Calculated properties

V4MoAl (P4/mmm), neutral V-on-Al antisite, 24-atom cell, from the pure elements by DFT (r2SCAN) → defect formation energy 0.59 eV
RhLaPF (P4/nmm, tetragonal), neutral fluorine vacancy defect, 32-atom cell, from the pure elements by PET-MAD-S 1.6 (machine-learned potential) → defect formation energy 6.39 eV
Y2ScGaN4 (C2/m), neutral H interstitial, 32-atom cell, from the pure elements by DFT-PBEsol → defect formation energy 0.06 eV
LaBaTe$_{2}$ (R3m, rhombohedral), neutral lanthanum antisite on the barium site, 28-atom cell, from the pure elements by DFT-PBEsol → defect formation energy 0.51 eV